Computed values

Cu<sub>2</sub>MnSnSeS<sub>3</sub> in Cm
functional: r²SCAN + spin-orbit coupling
local orbital moment on Mn with [0.86 0.04 1] as the spin quantisation axis: 0.008 Bohr magnetons
local orbital moment on Mn with [−0.75 −0.91 1] as the spin quantisation axis: 0.004 Bohr magnetons

orthorhombic Sb<sub>2</sub>O<sub>3</sub> in Pccn, Sn at the Sb position, in the growth that favours it most
functional: r²SCAN with HSE06 band edges
E<sub>f</sub>(q = +1, E<sub>F</sub> = E<sub>VBM</sub>): 0.75 eV